Computed values

crystal	functional	remark	0 K thermochemical threshold energy [eV]
PCl⁻ formation by electron attachment to gas-phase PCl2 with loss of a neutral chlorine atom	B2GP-PLYP-D3(BJ)//ωB97X-D3(BJ)	not checked against measurements	2.17